According to PET-OMAD-S (machine-learned potential), Ca₂AuP [Fm3̄m] has an aggregate compressional wave velocity V_P of 4.148 km/s, a shear sound speed (polycrystalline) of 2.342 km/s and a Θ_D (elastic) of 277.4 K.
According to r2SCAN+D4, Cs₂AgCl₇ [I4/mmm] (remark: doubtful) has a mean electronic dielectric constant ε_∞ of 5.026 and a zero-frequency electronic refractive index (directional average) of 2.242.
According to HSE06, Li₂ScGaS₄ [I4̄] has an electron band mass of 0.75 m0.
At the SOGGA level, Ca₂IrAgC [P4/mmm] shows a mean atomic volume of 20 Å³/atom.